We ran PBEsol on HSE06 geometries on the (F_O–Hᵢ) defect complex in o-HfO₂ (space group Pca2₁) (charge -1, spin 1/2, on the O site with 3 Hf at a mean 2.10 Å, about C1 symmetry, nucleus: O with 4 Hf at 2.10 to 2.24 Å, 3.93 Å from the atom with the most spin) (remark: this charge is never the stable one; the electron may be partly the host's own) and found that its a_iso(¹⁷O) is -9.59 MHz, its uniaxial hyperfine constant b of the oxygen-17 nucleus (A∥ = a + 2b) is -3.42 MHz, its nuclear quadrupole coupling constant of ¹⁷O is -1.43 MHz and its atomic spin population (Voronoi partitioning) is 0.058 electrons.

We ran PBEsol on HSE06 geometries on the (Cl_O–Y_Al) defect complex in alpha-Al₂O₃ (space group R3̄c) (charge 0, spin 1/2, about C1 symmetry, nucleus: O with 3 Al at 1.79 to 1.90 Å and 1 Y at 2.09 Å, 2.09 Å from the atom with the most spin) (remark: this charge is never the stable one) and found that its a_iso(¹⁷O) is -9.52 MHz, its uniaxial hyperfine constant b of the oxygen-17 nucleus (A∥ = a + 2b) is -2.26 MHz, its nuclear quadrupole coupling constant of ¹⁷O is 2.93 MHz and its atomic spin population (Voronoi partitioning) is 0.029 electrons.